Crystal & System & Method & Remark & Result \\
\hline
CoH(PF3)4* → CoH(PF3)3* + PF3* on Si-terminated CoSi2(111) with 16.1 preadsorbed Si atoms/nm² & slab cell with a surface area of 1.49 nm² & harmonic transition-state theory on RPBE//rev-vdW-DF2 & the barrier may be too high, as the path starts above the reactants' lowest state; the saddle is mainly another motion than the bond's breaking; may be too fast, as any rise to the separated fragments isn't counted & common logarithm of the reaction probability per molecule striking the surface from the gas at 300 °C -22.7 \\
m-hafnium oxide & substitutional Ba on the Hf site neighboring a Cu interstitial defect, charge +1, spin 1, about C1 symmetry, nucleus: Cu with 4 O at 1.90 to 1.93 Å and 2 Hf at 2.55 to 2.56 Å, part of the defect and with the most spin & r2SCAN on HSE06 geometries & transition-metal guests' couplings missed their lab check; much of the isotropic part may be the PAW potential's error; the orbital term is left out, and may be large & A_iso(⁶³Cu) -178 MHz \\
gallium vacancy near the interface of Al2O3 with the As-terminated (001) surface of In0.5Ga0.5As & 2.4 Å from interface 1 toward the In0.5Ga0.5As bulk, top As-terminated (001) In0.5Ga0.5As/Al2O3 boundary, bonds to 4 As & TASK & one site in one model; one charge is only metastable; includes a wider rearrangement of the stack; not converged with the cell's size; a lower state of another sort isn't counted; the same calculation in HSE06 missed its lab check & ε(0/-1) − E_VBM, In0.5Ga0.5As -0.69 eV \\
In-Ga-Zn oxide (amorphous, 1:1:4 metal atomic ratio) & In atom (bonded to 4 O; 3.29 Å from the defect) at interstitial H (charge -1; as H on metal; nearest metals Zn at 1.9 Å, In at 1.9 Å, Zn at 2.2 Å, Zn at 2.5 Å and Zn at 3.2 Å) & HSE06 on r2SCAN geometries & such values missed their lab check, which had only other elements; a learned potential made the glass; usually not the lowest form at this charge; includes a lasting rearrangement of the glass; the sign means little, as η is near 1 & QCC C_Q for In-115 86 MHz \\